First-principles data

We ran GGA-PBEsol on F randomly substituted for N in ZrN (zirconium nitride) (Fm-3m) (concentration 24% on the nitrogen sublattice, 12.0 per 100 sites overall) (remark: many defects may have changed form on relaxing) and found that its N(E<sub>F</sub>) is 0.37 states/(eV atom).
We ran GGA-PBEsol on a random distribution of aluminum vacancies in intermetallic Ni<sub>5</sub>Al<sub>3</sub> (Cmmm) (6.2 per 100 lattice sites, i.e. 17% of the Al sublattice, ferromagnetic initialization) and found that its N(E<sub>F</sub>) is 0.39 states/(eV atom).
When P randomly substituted for Al in CuAl<sub>2</sub> (copper dialuminide) (I4/mcm) (concentration 4% on the aluminum sublattice, 2.9 per 100 sites overall) is calculated with r2SCAN on PBEsol geometries, the N(E<sub>F</sub>) is 0.31 states/(eV atom).
We ran GGA-PBEsol on site-exchange disorder in TiSi (titanium monosilicide) (Pnma) (long-range order parameter S = 0.50 (S = 1 fully ordered, S = 0 fully random), ferromagnetic starting moments) (remark: the lattice partly rebuilt itself on relaxing; a cell changed shape, which a film might not allow; relaxed without spin) and found that its N(E<sub>F</sub>) is 0.70 states/(eV atom) and its E − E<sub>perfect</sub> per atom is 0.366 eV atom⁻¹.
We ran r²SCAN on a freestanding NW (wire axis ∥ [2-1-10], D = 0.98 nm) of intermetallic Pt<sub>2</sub>Al<sub>3</sub> (P-3m1) (20 atoms per unit cell, composition Al<sub>12</sub>Pt<sub>8</sub>) (remark: partly reconstructed from the ideal cut) and found that its N(E<sub>F</sub>) is 0.444 states/(eV atom).
We ran r2SCAN on PBEsol geometries on Ru randomly substituted for Ti in TiSi<sub>2</sub> (titanium disilicide) (Fddd) (concentration 19% on the titanium sublattice, 6.2 per 100 sites overall) and found that its N(E<sub>F</sub>) is 0.33 states/(eV atom).
When a freestanding NW (wire axis ∥ [100], D = 1.49 nm) of intermetallic Al<sub>3</sub>Hf (I4/mmm) (D022, Al<sub>30</sub>Hf<sub>10</sub> per repeat unit, i.e. 40 atoms) is calculated with RPBE on rescaled r2SCAN geometries (remark: partly reconstructed from the ideal cut; functionals differ widely on its moments), the N(E<sub>F</sub>) is 0.637 states/(eV atom).
When a freestanding NW (wire axis ∥ [2-1-10], D = 0.74 nm) of Re (rhenium) (P6<sub>3</sub>/mmc) (8 atoms per period) is calculated with RPBE on rescaled r2SCAN geometries (remark: partly reconstructed from the ideal cut), the N(E<sub>F</sub>) is 1.23 states/(eV atom).
When randomly placed Rh atoms on Al sites in Al3Sc (Pm-3m) (12.0 per 100 lattice sites, or 16% of the Al sites) is calculated with r2SCAN on PBEsol geometries, the N(E<sub>F</sub>) is 0.42 states/(eV atom).
When Rh randomly substituted for Ta in Ta (tantalum) (Im-3m) (12.0 defects per 100 lattice sites) is calculated with GGA-PBEsol, the N(E<sub>F</sub>) is 0.90 states/(eV atom).